Relaxed structures from a DFT study of the aqueous cleavage of the Si-O bond of Si(OSiH3)3-OH (a cluster model of SiO2) by two HF; 3 further explicit waters, its parts already together

They can include metastable forms and fragments. Learned potentials proposed many of the starting structures.

The reactants' complex (2 F, 18 H, 7 O and 4 Si atoms, singlet), relaxed in B3LYP-D4 in a continuum of water:
31
pbc="F F F"
Si 3.105 -2.363 0.44
O 2.504 -0.973 -0.217
Si 1.389 0.189 -0.252
O 0.98 0.675 1.224
Si 0.276 0.537 2.706
O 0.095 -0.201 -1.125
Si -0.635 -0.54 -2.563
O 2.045 1.484 -1.062
F 0.499 3.193 -1.973
F 0.069 -2.248 1.247
O -3.052 0.53 -0.055
O -2.259 -1.934 0.607
O -1.498 2.786 0.012
H 2.961 -2.345 1.913
H 2.413 -3.537 -0.137
H 4.543 -2.417 0.085
H 0.383 1.863 3.358
H -1.151 0.172 2.573
H 0.994 -0.467 3.523
H 0.399 -0.803 -3.592
H -1.488 -1.735 -2.39
H -1.461 0.618 -2.972
H 2.899 1.845 -0.772
H -3.524 0.54 -0.902
H -0.89 -2.099 0.982
H -2.458 1.32 -0.077
H 1.158 2.542 -1.639
H -2.838 -2.176 1.346
H -2.507 -0.997 0.366
H -0.881 2.975 -0.72
H -2.069 3.567 0.064
